## V_O + NH near the interface of a-SiO2 on a-InGaZnO4 (model no. 2), depth in a-InGaZnO4 = 2.3 Å, relative to interface 1
TASK results
remark: one site in one model; the glass itself may hold the carrier; the passivant doesn't stay bonded at the defect; includes a wider rearrangement of the stack; an unsure charge correction; the same calculation in HSE06 missed its lab check
thermodynamic transition level ε(+3/+2) relative to the valence band maximum of amorphous InGaZnO4: 0.71 eV